r2SCAN ΔSCF on HSE06+D3(BJ) geometries predicts that an O atom (bonded to 4 Sn at 2.18 to 2.24 Å; 7.6 Å into the SnO from the interface) in a stack of SnO(001) with an amorphous Al2O3 overlayer (remark: atoms' shifts narrowly missed their lab check; one small model of the interface) has a core-level O 1s binding-energy shift (relative to the mean line inside the SnO) of 0.01 eV. r2SCAN ΔSCF on r2SCAN+rVV10 geometries predicts that an O atom (in Cl2MoO2; bonded to Mo, and to Si of the surface) of reacted MoO2Cl2 (turned into Cl3MoO2 (with Cl from the slab, on Si)) on Cl-terminated Si(100)-(2×1) (one Cl per dimer atom) (coverage 0.85 × 10¹⁴ cm⁻²) (remark: not checked against measurements; other products may be lower; less sure, as electrons probably drifted into a level that the hole pulls down) has a core-level O 1s binding-energy shift (relative to O bonded to Mo in gaseous MoO2Cl2) of -1.81 eV and a final-state (screening) part of the O 1s shift (relative to O bonded to Mo in gaseous MoO2Cl2) of -1.96 eV. r2SCAN ΔSCF on r2SCAN+rVV10 geometries predicts that an O atom (bonded to H and C, and to Ru of the surface) of intact adsorbed BuOH on uncovered (0001) face of ruthenium (coverage 0.99 × 10¹⁴ cm⁻²) (remark: not checked against measurements) has a core-level O 1s binding-energy shift (relative to O bonded to H and C in gaseous BuOH, after adding the adsorbate-free surface's work function) of -0.63 eV, an initial-state part of the O 1s shift (relative to O bonded to H and C in gaseous BuOH, after adding the adsorbate-free surface's work function) of 2.62 eV and a final-state (screening) part of the O 1s shift (relative to O bonded to H and C in gaseous BuOH, after adding the adsorbate-free surface's work function) of -3.25 eV. HSE06 ΔSCF on r2SCAN geometries gives Li_{In} in bixbyite In2O3 (charge -2, on the In site with 6 O at 2.13 to 2.23 Å, atom: O with 1 Li at 2.06 Å and 3 In at 2.13 to 2.17 Å, 2.1 Å from the defect) (remark: such values missed their lab check) a core-level O 1s binding-energy shift (relative to the perfect crystal) of -1.31 eV. r2SCAN ΔSCF on r2SCAN+rVV10 geometries gives an O atom (in ClMoO; bonded to Mo, and to 3 Mo of the surface) of reacted MoOCl4 (split into ClMoO (on Mo) and 3 × Cl (on Mo)) on uncovered (110) face of molybdenum (coverage 0.89 × 10¹⁴ cm⁻²) (remark: not checked against measurements; other products may be lower) a core-level O 1s binding-energy shift (relative to O bonded to Mo in gaseous MoOCl4, after adding the adsorbate-free surface's work function) of -3.71 eV, an initial-state part of the O 1s shift (relative to O bonded to Mo in gaseous MoOCl4, after adding the adsorbate-free surface's work function) of -1.23 eV and a final-state (screening) part of the O 1s shift (relative to O bonded to Mo in gaseous MoOCl4, after adding the adsorbate-free surface's work function) of -2.48 eV. HSE06 ΔSCF on r2SCAN geometries predicts that the O atom (of those within 4 Å) whose 1s level changes most at an O vacancy (charge 0) in amorphous InGaZnO4 of low density (4.75 g/cm³) (remark: not checked against measurements; a learned potential made the glass; some sites aren't minima in HSE06; some sites include a lasting rearrangement of the glass) has a core-level O 1s binding-energy shift (relative to its element's mean in the defect-free film, mean over 30 sites) of -0.20 eV, a core-level O 1s binding-energy shift (relative to its element's mean in the defect-free film, lowest of 30 sites) of -1.06 eV, a core-level O 1s binding-energy shift (relative to its element's mean in the defect-free film, highest of 30 sites) of 0.67 eV, a scatter (1σ) of the core-level O 1s binding-energy shift (over 30 sites) of 0.49 eV, a core-level O 1s binding-energy shift (relative to its element's mean in the defect-free film, mean over the 5 sites where it's bonded to 2 In and 1 Ga) of -0.32 eV and a core-level O 1s binding-energy shift (relative to its element's mean in the defect-free film, mean over the 5 sites where it's bonded to 2 In and 1 Zn) of -0.52 eV. r2SCAN ΔSCF on r2SCAN+rVV10 geometries predicts that an O atom (bonded to 3 Cu of the surface) of reacted HO2 (split into OH (on Cu) and O (on Cu)) on uncovered (111) face of copper (coverage 1.14 × 10¹⁴ cm⁻²) (remark: not checked against measurements; other products may be lower) has a core-level O 1s binding-energy shift (relative to O bonded to 2 H in gaseous H2O, after adding the adsorbate-free surface's work function) of -6.40 eV, an initial-state part of the O 1s shift (relative to O bonded to 2 H in gaseous H2O, after adding the adsorbate-free surface's work function) of 0.13 eV and a final-state (screening) part of the O 1s shift (relative to O bonded to 2 H in gaseous H2O, after adding the adsorbate-free surface's work function) of -6.53 eV. PBEsol ΔSCF on HSE06 geometries predicts that an O atom (bonded to 1 Ga at 1.97 Å, 1 Zn at 2.09 Å and 2 In at 2.11 to 2.45 Å; 1.2 Å from the defect's centre; 6.8 Å into the amorphous InGaZnO4 from the interface) at an O vacancy (charge +2; 6.4 Å into the amorphous InGaZnO4 from the interface) in a stack of a-Al2O3-coated a-InGaZnO4 (remark: atoms' shifts narrowly missed their lab check; one small model of the interface; includes a wider rearrangement of the stack; atoms move off their sites; the defect has rebonded away from its first site) has a core-level O 1s binding-energy shift (relative to the same atom without the defect) of 1.04 eV, an initial-state part of the O 1s shift (relative to the same atom without the defect) of 1.24 eV and a final-state (screening) part of the O 1s shift (relative to the same atom without the defect) of -0.20 eV.